Simulation summary

[r2SCAN with HSE06 band edges] baddeleyite-type niobium(V) oxynitride (P21/c), niobium interstitial, in equilibrium with the phases into which the crystal would decompose (remark: further charges may be stable): formation energy with Fermi level in mid gap = 1.34 eV
[DFT (r2SCAN)] CoKO2 (P4/nmm): Neel temperature = 235 K, mean field temperature = 570 K, Curie Weiss temperature = -605 K, magnon bandwidth = 81 meV, fastest magnon speed = 32 km/s
[DFT (r2SCAN)] Ho4IrIn (F-43m), 193Ir Mössbauer spectrum: quadrupole splitting (Ir) = 4.42 mm/s, field gradient Vzz (Ir) = 28.7 ×10²¹ V/m², field gradient's asymmetry (Ir) = 0.00
[r2SCAN+rVV10 with HSE06 band edges] GeTe (11-20) [R3m] contacted by NbAs (001) [I41md] (remark: this method failed a lab check: a barrier's change between two metals on one substrate): hole barrier = -0.04 eV